Simulation summary

According to DFT (PBEsol), an ordered alloy with Mo on 1 of 8 Ti sites in TiN (Fm-3m) (neutral Ti7MoN8 cell of symmetry Fm-3m, in tension along [100], other stresses relaxed) (remark: not checked against measurements; earlier instabilities weren't tested; the pure host has one before its peak; too small to tell from the k-mesh's error) has a relative change in theoretical tensile strength σ$_{th}$ vs. the pure host of -0.6 %.
At the DFT (PBEsol) level, an ordered alloy with W on 1 of 16 Mo sites in Mo (Im-3m) (neutral Mo15W cell of symmetry Pm-3m, in tension along [100], other stresses relaxed) (remark: not checked against measurements; earlier instabilities weren't tested; too small to tell from the k-mesh's error) shows a relative change in theoretical tensile strength σ$_{th}$ vs. the pure host of -0.2 %.